compound & case & method & remark & average Born effective charge of N along the a axis [e] & average Z*$_{bb}$(N) [e] & ⟨Z*$_{cc}$⟩ of N [e] & average Born effective charge of H along the a axis [e] & average Z*$_{bb}$(H) [e] & ⟨Z*$_{cc}$⟩ of H [e] \\
\hline
anatase TiO2 with 1 N for O and 1 interstitial H in 16 formula units & lowest arrangement found, stress-free, space group Pm, the ideal anatase cell's axes a ≤ b & PBEsol on r2SCAN+rVV10 geometries & not checked against measurements & -1.28 & -4.87 & -2.68 & 0.47 & 0.31 & 0.38 \\